Calculated properties

We ran MACE-MPA-0 (machine-learned potential) on WCoNi2Si5 (space group P3m1) and found that its stiffness matrix element C44 is 72.30 GPa, its Voigt-Reuss-Hill Poisson ratio ν_VRH is 0.358, its longitudinal wave velocity of the polycrystalline aggregate is 6.002 km s⁻¹, its aggregate shear-wave velocity V_S is 2.821 km s⁻¹ and its Debye characteristic temperature from elastic data is 396.1 K.
When Ni incorporated on the Co sublattice (Ni_Co) (site 2 of 2) in Rh3Co4 intermetallic (space group I4/mmm, no. 139) (1-in-20 replacement) is calculated with DFT (r2SCAN), the DOS near E_F (about ±0.4 eV) is 1.053 states/eV per atom, the electron spin polarization in an energy window around E_F is -40.80 %, the net magnetic moment of the simulation cell (spin only) is 47.71 Bohr magnetons and the largest local magnetic moment (spin contribution) is 2.010 Bohr magnetons.
We ran vdW-DF3-opt1 on the (100) face of CaPdGa2Ge (calcium palladium gallium germanide) (space group I4mm, no. 107) (4.1 Å slab) and found that its surface energy per unit area is 1.11 J m⁻².
We ran SevenNet-l3i5 (machine-learned potential) on GePd3Si2Zr3 (space group Imm2, no. 44) and found that its G_VRH is 32.34 GPa, its aggregate Young's modulus Y (VRH) is 89.68 GPa, its maximum phonon frequency at Γ (simulation cell) is 263.7 cm-1, its Voigt-Reuss-Hill Poisson ratio ν_VRH is 0.386, its longitudinal wave velocity of the polycrystalline aggregate is 5.022 km s⁻¹ and its aggregate shear-wave velocity V_S is 2.162 km s⁻¹.